DFT results

## CsRb2Mn3Cl9 in R-3m
r2SCAN+U+rVV10 results
antiferromagnetic-to-paramagnetic transition temperature: 67 K
mean-field ordering temperature: 130 K
TCW: -139 K
energy span of the magnon dispersion: 14 meV
speed of the fastest magnons: 5.8 km/s
smallest spin wave velocity: 3.5 km/s

## LiC3O3N3H3Cl in R3m
HSE06 results
calculated bandgap: 6.43 eV

## KBe2VF8 in R-3
r2SCAN+U shifted to the HSE06 gap results
threshold energy for direct absorption of 1 per micrometer: 6.02 eV
calculated onset–gap separation (E_onset − E_gap): 2.20 eV
threshold energy for direct absorption of 10 per micrometer: 7.41 eV
direct optical absorption coefficient α at λ = 589 nm: 0.00 per μm
theoretical maximum power conversion efficiency of a 0.5 μm thick solar cell from direct absorption: 0.0 %

## MgCuAu4 in C2/m
r²SCAN results
bulk modulus B: 129 GPa

## B3S3Br3 in P21/c
r2SCAN+rVV10 results
ΔE_hull: 0.0 meV atom⁻¹
atomization energy per atom: 4.17 eV/atom
theoretical density: 2.76 g/cm^3

## Sc4MnZn3 in P4/mmm
r²SCAN results
ρλ figure of merit along the worst transport axis: 19.8 ×10⁻¹⁶ Ω m²
transport spin polarization Pt: 36 %

## STAS (Sr3Al3TaSi2O14)
r²SCAN results
avg. Bader vol. (Sr): 17.0 Å^3
avg. Bader vol. (Al): 3.5 Å^3
avg. Bader vol. (Ta): 8.8 Å^3
avg. Bader vol. (Si): 2.8 Å^3
avg. Bader vol. (O): 15.6 Å^3

## Y8GeAs3Te3 in R-3m
r2SCAN+rVV10 results
ρλ figure of merit along the worst transport axis: 42.0 ×10⁻¹⁶ Ω m²

## YMnCoGe2 in I-4m2
r²SCAN results
Y 4d partial density of states at the Fermi level per eV per Y atom: 0.13
Mn 3d partial density of states at the Fermi level per eV per Mn atom: 0.18
Co 3d partial density of states at the Fermi level per eV per Co atom: 0.15
Ge 4s partial density of states at the Fermi level per eV per Ge atom: 0.005
Ge 4p partial density of states at the Fermi level per eV per Ge atom: 0.047

## Ca2Pt7GaSi3 in I-4m2
r²SCAN results
avg. Bader charge (Ca): 1.44 e
avg. Bader charge (Pt): -1.08 e
avg. Bader charge (Ga): 0.90 e
avg. Bader charge (Si): 1.27 e

## Sc5TiRu6 in Immm
r²SCAN results
interband imaginary permittivity ε″ at 3 eV: 17
interband imaginary permittivity ε″ at 5 eV: 14

## AgInF4 in Cmmm
r2SCAN + spin-orbit coupling results
r²SCAN energy gap with spin-orbit interaction: 1.39 eV